compound, system, theory, remark, result
amorphous HfO2 surface bearing 6.7 OH groups per nm², "reaction O-[C4H12NSi]* + MoO2Cl2 → O-MoO2Cl* + [C4H12NSi]Cl at a full inhibitor layer of bis(dimethylamino)dimethylsilane (bound by SiMe2(NMe2)2 + H* → SiC4H12N* + C2H7N; 1.7 per nm²), less one molecule per cell,, A = 1.19 nm², P = 10 Pa", transition-state theory on rev-vdW-DF2//r2SCAN+rVV10, not checked against measurements; one patch of a glass that a learned potential made; with estimated vibrations, base-10 logarithm of the unimolecular rate constant from the adsorbed state in s⁻¹ at 400 °C -0.6
amorphous SiO2 surface bearing 4.1 OH groups per nm², "reaction [C6H5O]* + MoO2Cl2 → Cl* + [C6H5O]MoO2Cl at a full inhibitor layer of phenol (bound by phenol + OH* → C6H5O* + H2O; 4.1 per nm²), less one molecule per cell,, A = 1.45 nm², P = 10 Pa", transition-state theory on optB88-vdW//r2SCAN+rVV10, not checked against measurements; one patch of a glass that a learned potential made; the slab has a lower form; with estimated vibrations, base-10 logarithm of the unimolecular rate constant from the adsorbed state in s⁻¹ at 400 °C -1.9
bare Cu(111) slab, "reaction [C6H6N]* + Ru(dmpd)2 → dmpd* + [C6H6N]Ru(dmpd) (Ru(dmpd)2 = bis(2,4-dimethylpentadienyl)ruthenium) at a full inhibitor layer of aniline (bound by aniline → C6H6N* + ½ H2; 5.4 per nm²), A = 1.48 nm², P = 10 Pa", transition-state theory on rev-vdW-DF2//r2SCAN+rVV10, "not checked against measurements; a surface atom is drawn up, over an unknown barrier; an inhibitor lifts off the surface, over an unknown barrier; from a constrained structure, not a true saddle; with estimated vibrations", base-10 logarithm of the unimolecular rate constant from the adsorbed state in s⁻¹ at 250 °C -16.0